Simulation summary

Compound & Symmetry & System & Functional & Remark & Integrated spin magnetization in the atom's Voronoi volume [electrons] \\
\hline
baddeleyite-type HfO$_{2}$ & - & (La$_\text{Hf}$ + Nb$_\text{Hf}$) complex, charge -1, spin 1/2, about C1 symmetry, nucleus: Hf with 7 O at 2.06 to 2.26 Å, 3.42 Å from the atom with the most spin & DD-PBE0 on HSE06 geometries & - & 0.005 \\
4H-SiC & P63mc & N on C's site next to Si on C's site, 4H polytype, charge 0, spin 1/2, on the hexagonal site of C and the quasi-cubic site of C, about Cs symmetry, nucleus: Si with 3 C at 1.87 to 1.90 Å and 1 N at 1.88 Å, 2.78 Å from the atom with the most spin & PBEsol on HSE06 geometries & this charge is never the stable one & 0.079 \\